crystal	system	method	quadrupole coupling eQVzz/h of ⁶⁹Ga [MHz]	net spin on the atom (in its Voronoi cell) [electrons]
wurtzite GaN	Cu dopant on a Ga site (CuGa), charge +1, spin 3/2, about C3v symmetry, nucleus: Ga with 4 N at 1.94 to 1.95 Å, 5.51 Å from the atom with the most spin, mean of 3 alike	r2SCAN on HSE06 geometries	-1.38	-0.001